Crystal, Case, Theory, Remark, Result
amorphous In-Ga-Zn oxide (In:Ga:Zn = 5:1:6), "Zn atom (bonded to 4 O; 3.21 Å from the defect) at interstitial H (charge +1; as a hydroxyl; nearest metals Zn at 2.2 Å, Zn at 2.3 Å, Zn at 2.4 Å, In at 2.8 Å and In at 2.9 Å)", r²SCAN, "not checked against measurements; a learned potential made the glass; without the cell's charged background, about 0.2 eV higher per unit of positive charge; with the core hole its sign may differ", initial-state contribution to the Zn 1s binding energy shift from the average over Zn atoms in the defect-free film 0.31 eV; initial-state chemical shift of the Zn 1s XPS binding energy from the same atom's defect-free value 0.16 eV
MoO(NH3)Cl3* → MoOCl3* + NH3* on the Mo/N-terminated β-Mo2N(001) surface, -, harmonic transition-state theory on optB88-vdW//rev-vdW-DF2, "the same calculation in rev-vdW-DF2 missed its lab check on barriers; the program warned about an electronic state; a lower minimum than the products' lies just after the saddle; only an estimate, as no saddle converged", "common logarithm of the rate constant of the back reaction in s⁻¹ per site, at 300 °C and unit coverages 4.5"
dissociative electron capture by gaseous MoO2FCl to give MoO2F + Cl⁻, -, CCSD(T)//ωB97X-D3(BJ), not checked against measurements; some of this molecule's thresholds have a large triples correction, thermodynamic energy threshold E_thr at 0 K 0.71 eV
α-cristobalite SiO2(101) with 4.9 single silanols per nm², "C atom (in C2H5Cl3Mo; bonded to 2 H, C and Mo) of the adsorbed product of the step O-MoCl4* + BEt3 → O-MoEtCl3* + BEt2Cl (earlier: MoCl5 binds at O-H and loses Cl as HCl), coverage 0.61 per nm²", r2SCAN+rVV10, the product may have lower forms, length of the C–H bond 1.09 Å; C-C bond distance 1.53 Å; length of the C–Mo bond 2.12 Å; z coordinate relative to the highest non-hydrogen atom of the slab without adsorbate 2.5 Å
clean Mo(110) surface, "inhibitor layer of methoxytrimethylsilane (bound by SiMe3(OMe) → SiC4H11O* + ½ H2), 1.54 nm² cell", RPBE//r2SCAN+rVV10, r2SCAN+rVV10 missed its lab check on layers' densities and losses, "saturation uptake per unit area, until sites run out or further molecules gain over 0.9 eV less than the first 2.6 molecules per nm²"
cleavage of the Nb(SH)4–SH bond in gas-phase Nb(SH)5, -, ωB97M-V//ωB97X-D3(BJ), not checked against measurements, "bond strength (BDE, 0 K) 1.84 eV"
alpha-Al2O3, "phosphorus dopant on an aluminum site (PAl), net spin 1 μB at charge -1 and 0 μB at charge -2", HISS, such values missed their lab check, free-to-bound emission linewidth at 0 K (hole capture in charge state -2) 0.62 eV
isolated neutral Se–Ta diatomic system, "lowest electronic state found, head-on collision, by centre-of-mass energy", scalar-relativistic PBE0, "not checked against measurements; lacks spin-orbit coupling, which matters here", distance of closest approach at 1 eV 1.766 Å; distance of closest approach at 3 eV 1.715 Å; distance of closest approach at 10 eV 1.594 Å; distance of closest approach at 30 eV 1.409 Å; distance of closest approach at 100 eV 1.147 Å; distance of closest approach at 300 eV 0.905 Å